Computed values

bare Ge(100) in the p(2×2) buckled-dimer reconstruction, N atom (in C9H24HfN3; bonded to 2 C and Hf, and to Ge of the surface; one of 2 alike) of the adsorbed product of the step Hf(NEtMe)4 → Hf(NEtMe)3* + NEtMe*, θ = 0.78 nm⁻²
functional: r2SCAN+rVV10
remark: the product may have lower forms
minimum bond distance r$_{min}$(N–C): 1.48 angstrom
longest N–C bond length: 1.49 angstrom
length of the N–Hf bond: 2.31 angstrom
N–Ge(surf) bond length: 2.02 angstrom
vertical distance above the highest heavy atom of the adsorbate-free surface: 1.3 angstrom

otherwise bare Si$_{0.5}$Ge$_{0.5}$(001)-2×1 surface, biaxially strained by −2.0% to match the in-plane lattice of Si, reaction Cl* + H* → HCl(g) (recombinative desorption) at neighbouring atoms of two dimers in one row (Si-Cl and Si-H), 2.36 nm² surface cell
functional: transition-state theory on HSE06-D3(BJ)//r2SCAN+rVV10
remark: r2SCAN+rVV10 missed its lab check on barriers; one random arrangement of the alloy; the products lie above the transition state; the saddle may be that of another motion
log10 k (k in s⁻¹) at 400 °C: -2.1
log10 k (k in s⁻¹) at 600 °C: 1.7
log10 k (k in s⁻¹) at 800 °C: 4.1
log10 k (k in s⁻¹) at 1000 °C: 5.7

the reaction cyclo[CH(O)CHCHCHCH]* → (Cp)* + O* on Ru(10-11)
functional: harmonic transition-state theory on rev-vdW-DF2
remark: this method missed its lab check on barriers
log10(k$_f$/s⁻¹) at 200 °C: 7.9
log10(k$_f$/s⁻¹) at 300 °C: 8.9
log10(k$_f$/s⁻¹) at 400 °C: 9.5
log10 of the reverse reaction rate per site in s⁻¹ at unit coverages and 300 °C: -3.3

amorphous InGaZnO_x (In/Ga/Zn molar ratio 3/2/1), O atom (bonded to 2 In, 1 Ga and 1 Zn; 3.29 Å from the defect) at an O vacancy (charge 0; the missing O was bonded to 2 In and 2 Ga; nearest metals In at 1.9 Å, Ga at 2.2 Å, In at 2.3 Å, Ga at 2.4 Å and In at 2.9 Å)
functional: LAK on r2SCAN geometries
remark: such values missed their lab check; a learned potential made the glass
¹⁷O NMR quadrupolar coupling parameter C_Q: -3.31 MHz

alpha-alumina, interstitial O ($\mathrm{O_{i}}$), total spin moment of 0 μB in the 0 charge state and 1 μB in the -1 charge state
functional: HISS
remark: one charge is never the lowest (negative U); from an extrapolated curve; such values missed their lab check
Franck–Condon energy E$_{FC}$ in final charge state -1, from the ground-state geometry of initial charge state 0: 5.14 eV
Huang–Rhys factor S for relaxation in charge state -1 from the geometry of charge state 0: 75

the reaction WH2Cp2* → WH2(cyclo[CCHCHCHCH])(Cp)* + H* on W(110)
functional: optB88-vdW//rev-vdW-DF2
remark: this method puts whole depositions too far uphill
reaction energy with each species adsorbed separately: -0.81 eV

amorphous InGaZnO_x (In/Ga/Zn molar ratio 4/2/3), O atom (neighbours Ga at 1.81 Å (which has 4 O), Zn at 1.92 Å (4 O), In at 2.23 Å (5 O); 3.45 Å from the defect) at an O vacancy (charge 0; the missing O was bonded to 2 In and 2 Zn; nearest metals In at 1.7 Å, In at 2.2 Å, Zn at 2.2 Å, Zn at 2.6 Å and In at 3.4 Å)
functional: r2SCAN with half a core hole
remark: such values missed their lab check; a learned potential made the glass
O K-edge absorption onset shift relative to the same atom without the defect: -0.68 eV
shift in the center of gravity of the O K-edge absorption relative to the same atom without the defect: 0.37 eV

α-quartz SiO2 (P3221), Pb on Si's site, net spin 1 μB at charge -1 and 0 μB at charge -2
functional: HISS
remark: such values missed their lab check
photon energy of vertical emission on electron capture at charge -1, if radiative: 1.34 eV
vertical optical transition energy for electron ionization at q = -2: 5.36 eV
vertical emission energy for radiative hole capture at charge state -2: 3.61 eV
vertical valence-band-to-defect transition energy, initial charge -1: 7.63 eV